We ran PET-OMAD-S (machine-learned potential) on Zr2HfN3 (C2/m) (C2/m atomic arrangement with 50% mixed pairs) and found that its energy relative to the C2/m order with 44% unlike pairs is 3.146 meV/atom.

When AlSc2N3 (C2/m) (C2/m atomic arrangement with 39% mixed pairs) is calculated with PBEsol, the energy relative to the C2/m order with 44% unlike pairs is 2.047 meV/atom.

When InSc2N3 (Immm) is calculated with SevenNet-l3i5 (machine-learned potential), the energy relative to the C2/m order with 44% unlike pairs is 14.42 meV/atom.

When Zr3CN2 (P-3m1) is calculated with SevenNet-l3i5 (machine-learned potential), the energy relative to the C2/m order with 44% unlike pairs is 3.242 meV/atom.